First-principles data

| formula | space group | system | functional | result |
|---|---|---|---|---|
| PdAuO2 | R-3m, rhombohedral | - | PBEsol+DMFT | largest screened d-shell local moment in the paramagnetic phase 0.058 Bohr magnetons; largest instantaneous d-electron local moment 0.691 Bohr magnetons |
| Ti3W2Si2C7 | R3m | - | PBEsol+DMFT | largest screened d-shell local moment in the paramagnetic phase 0.000 Bohr magnetons; largest instantaneous d-electron local moment 1.477 Bohr magnetons; m*/m_band 1.014 |
| CuAl2-type iron hemiboride | - | at 16 GPa | PBEsol+DMFT | largest screened d-shell local moment in the paramagnetic phase 0.857 Bohr magnetons; largest instantaneous d-electron local moment 1.929 Bohr magnetons; m*/m_band 2.109 |
| LaNiCuSi | P63mc, hexagonal | - | PBEsol+DMFT | largest screened d-shell local moment in the paramagnetic phase 0.052 Bohr magnetons; largest instantaneous d-electron local moment 0.972 Bohr magnetons; m*/m_band 1.096 |
| A15 Nb3Sn | Pm-3n | - | PBEsol+DMFT | largest screened d-shell local moment in the paramagnetic phase 0.175 Bohr magnetons; largest instantaneous d-electron local moment 1.747 Bohr magnetons; m*/m_band 1.131 |
| NiTi | P21/m, monoclinic | - | PBEsol+DMFT | largest screened d-shell local moment in the paramagnetic phase 0.097 Bohr magnetons; largest instantaneous d-electron local moment 1.630 Bohr magnetons; m*/m_band 1.211 |
| HfTaNi4Si4 | Cmmm, orthorhombic | - | PBEsol+DMFT | largest screened d-shell local moment in the paramagnetic phase 0.052 Bohr magnetons; largest instantaneous d-electron local moment 0.954 Bohr magnetons; m*/m_band 1.125 |
| ZrMo2C | P63/mmc, hexagonal | - | PBEsol+DMFT | largest screened d-shell local moment in the paramagnetic phase 0.083 Bohr magnetons; largest instantaneous d-electron local moment 1.748 Bohr magnetons; m*/m_band 1.065 |
| B2 ruthenium monoaluminide | Pm-3m, cubic | - | PBEsol+DMFT | largest screened d-shell local moment in the paramagnetic phase 0.133 Bohr magnetons; largest instantaneous d-electron local moment 1.410 Bohr magnetons; m*/m_band 1.205 |
| WC-type ruthenium monoboride | - | - | PBEsol+DMFT | largest screened d-shell local moment in the paramagnetic phase 0.069 Bohr magnetons; largest instantaneous d-electron local moment 1.508 Bohr magnetons; m*/m_band 1.128 |
| CuAl2-type NiZr2 | - | - | PBEsol+DMFT | largest screened d-shell local moment in the paramagnetic phase 0.043 Bohr magnetons; largest instantaneous d-electron local moment 1.038 Bohr magnetons; m*/m_band 1.048 |
| HfNi2B2 | Fmmm, orthorhombic | - | PBEsol+DMFT | largest screened d-shell local moment in the paramagnetic phase 0.086 Bohr magnetons; largest instantaneous d-electron local moment 1.075 Bohr magnetons; m*/m_band 1.186 |
| TiGe | Immm | - | PBEsol+DMFT | largest screened d-shell local moment in the paramagnetic phase 0.285 Bohr magnetons; largest instantaneous d-electron local moment 1.667 Bohr magnetons; m*/m_band 1.239 |
| MoTeS4 | P2/m | - | PBEsol+DMFT | largest screened d-shell local moment in the paramagnetic phase 1.726 Bohr magnetons; largest instantaneous d-electron local moment 2.341 Bohr magnetons |
| CaVMnP2 | I-4m2, tetragonal | - | PBEsol+DMFT | largest screened d-shell local moment in the paramagnetic phase 1.703 Bohr magnetons; largest instantaneous d-electron local moment 2.461 Bohr magnetons |
| L12 Fe3Pt | Pm-3m, cubic | - | PBEsol+DMFT | largest screened d-shell local moment in the paramagnetic phase 2.276 Bohr magnetons; largest instantaneous d-electron local moment 2.643 Bohr magnetons |
| 2H-copper aluminum dioxide | P63/mmc, hexagonal | - | PBEsol+DMFT | largest screened d-shell local moment in the paramagnetic phase 0.006 Bohr magnetons; largest instantaneous d-electron local moment 0.364 Bohr magnetons |
| CrFeCoSi | F-43m, cubic | - | PBEsol+DMFT | largest screened d-shell local moment in the paramagnetic phase 1.970 Bohr magnetons; largest instantaneous d-electron local moment 2.378 Bohr magnetons |
| YVB4 | P6/mmm, hexagonal | - | PBEsol+DMFT | largest screened d-shell local moment in the paramagnetic phase 0.085 Bohr magnetons; largest instantaneous d-electron local moment 1.766 Bohr magnetons; m*/m_band 1.117 |
| CrFe2Pd2 | I4/mmm, tetragonal | at 4.5 GPa | PBEsol+DMFT | largest screened d-shell local moment in the paramagnetic phase 2.237 Bohr magnetons; largest instantaneous d-electron local moment 2.709 Bohr magnetons |
| Sc3Co2Ga | P4/mmm, tetragonal | - | PBEsol+DMFT | largest screened d-shell local moment in the paramagnetic phase 0.365 Bohr magnetons; largest instantaneous d-electron local moment 1.465 Bohr magnetons; m*/m_band 1.607 |
| ZrTiW2Si2 | P4mm, tetragonal | - | PBEsol+DMFT | largest screened d-shell local moment in the paramagnetic phase 0.145 Bohr magnetons; largest instantaneous d-electron local moment 1.628 Bohr magnetons; m*/m_band 1.068 |
| beta-titanium(III) bromide | - | at 3 GPa | PBEsol+DMFT | largest screened d-shell local moment in the paramagnetic phase 0.412 Bohr magnetons; largest instantaneous d-electron local moment 1.442 Bohr magnetons; m*/m_band 1.428 |
| NiB | Cmcm | - | PBEsol+DMFT | largest screened d-shell local moment in the paramagnetic phase 0.037 Bohr magnetons; largest instantaneous d-electron local moment 1.054 Bohr magnetons; m*/m_band 1.167 |